First-principles data

crystal	space group	system	theory	remark	result
orthorhombic CsBi2F7(100) surface	Cmmm	14.5-Å-thick slab	HISS	-	calculated min. direct gap 5.379 eV
orthorhombic KTl2Br3(010) surface	Immm	9.8-Å-thick slab	HSE06	-	calculated min. direct gap 4.054 eV
rhombohedral Cs4BeP2(11-20) surface	R-3m	12.0-Å-thick slab	HSE06	-	calculated min. direct gap 1.086 eV
orthorhombic Ag2SnS2Te	Cmc21	-	PBEsol	doubtful: the gap is so narrow that the bands may be crossed or inverted	calculated min. direct gap 0.020 eV
orthorhombic Li3NbO4(110) surface	Pmn21	8.5-Å-thick slab	PBEsol	-	calculated min. direct gap 5.259 eV
tetragonal Pb3Sn2SSe4(100) surface	I4/mmm	8.5-Å-thick slab	LDA	-	calculated min. direct gap 0.846 eV
rhombohedral CaZnSbH(11-20) surface	R-3m	8.6-Å-thick slab	HSE06	-	calculated min. direct gap 1.890 eV
ScBN2	P3m1	-	GLLB-SC	-	calculated min. direct gap 4.278 eV
hexagonal KBaBi(11-20) surface	P63/mmc	12.1-Å-thick slab	HSE12s	-	calculated min. direct gap 0.249 eV
monoclinic FrAsSe3	P21	-	sX-LDA	-	calculated min. direct gap 1.854 eV
rhombohedral Sr2AsCl	R-3m	-	HISS	-	calculated min. direct gap 2.271 eV; hole conductivity effective mass (directional harmonic mean) 0.702 m0
Al5NP3As	Imm2	-	HSE12s	-	calculated min. direct gap 1.851 eV